DFT results

the scandium germanide Sc5Ge3 (#193) (uniaxially strained by +2.4% along [1-100]) was studied in r2SCAN+rVV10, where its calculated bandgap equals 0.00 eV. Within PBE0, calcium hexafluorosilicate (CaSiF6) (#148) is found to have a calculated bandgap of 10.54 eV. Within GW (G₀W₀@r2SCAN), Pb5ZnS3Te3 (#156) is found to have a calculated bandgap of 0.97 eV. Ni7Ag intermetallic (#225) was studied in HSE12, where its calculated bandgap equals 0.00 eV. V3Nb3Ge2Si (#189) (at a pressure of 20 GPa) was studied in OFR2, where its calculated bandgap equals 0.00 eV. Experiment gives unstrained CdTe (zinc blende, F-43m) a band gap of 1.5 eV. Within B3LYP, cubic cadmium telluride (+3% shear deformation between [001] and [110]) is found to have a calculated bandgap of 1.69 eV. Measurements on unstrained MoC (NaCl type, Fm-3m) find a band gap of 0 eV (a metal, no gap). WC-type molybdenum monocarbide (uniaxially strained by -1% along [1-100]) was studied in HSE06 hybrid DFT, where its calculated bandgap equals 0.00 eV. half-Heusler ZrIrAs was studied in HSE06 hybrid DFT, where its calculated bandgap equals 1.08 eV. Within MS-PBEl, LaFeIrGa2 intermetallic (#119) is found to have a calculated bandgap of 0.00 eV. Co3Al4 intermetallic (#139) was studied in HSE06 hybrid DFT, where its calculated bandgap equals 0.00 eV. the calcium magnesium palladium silicide CaMgPd2Si2 (#164) (uniaxially strained by -0.5% along [11-20]) was studied in PBEsol+DMFT, where its calculated bandgap equals 0.00 eV. Ba2Ag4In3Ga intermetallic (#115) (+1% strain along [110], no Poisson relaxation) was studied in DFT (PBEsol), where its calculated bandgap equals 0.00 eV. W3Al intermetallic (#123) was studied in DFT (PBEsol), where its calculated bandgap equals 0.00 eV. the chromium tin phosphide Cr6SnP (#200) was studied in AM05, where its calculated bandgap equals 0.00 eV. Within M11, YAlCO (#166) (uniaxially strained by -2.4% along [11-20]) is found to have a calculated bandgap of 6.10 eV. the ruthenium platinum nickel nitride Ru2PtNiN (#123) (at a pressure of 10 GPa) was studied in WC, where its calculated bandgap equals 0.00 eV. Within evGW0@r2SCAN, Pb5S2Se2Te (#12) (-2.25% strain along [010], no Poisson relaxation) is found to have a calculated bandgap of 0.66 eV. Within HSE06 hybrid DFT, the rubidium hafnium chloride RbHf2Cl6 (#162) is found to have a calculated bandgap of 0.00 eV. Sn2ZnO3 (P21/m) was studied in DFT-LDA, where its calculated bandgap equals 0.72 eV. TiAg5 intermetallic (#65) (constrained to the MnAg5 lattice) was studied in PBEsol+DMFT, where its calculated bandgap equals 0.00 eV. Within HSE06 hybrid DFT, Mn3FeB3C (#6) ((001)-plane biaxial strain: +2.4%, cell clamped out of plane) (remark: doubtful: it relaxed to a cell whose proportions differ from the given one's by over 8%) is found to have a calculated bandgap of 0.00 eV. Within rVV10, ordered TiBr2.5I0.5 (#38) (remark: doubtful: the gap is so narrow that the bands may be crossed or inverted) is found to have a calculated bandgap of 0.04 eV. the yttrium copper oxide Y2Cu2O5 (#84) was studied in HSE06 hybrid DFT, where its calculated bandgap equals 0.00 eV. Within DFT-LDA, NbWS2Se2 (#6) is found to have a calculated bandgap of 0.00 eV.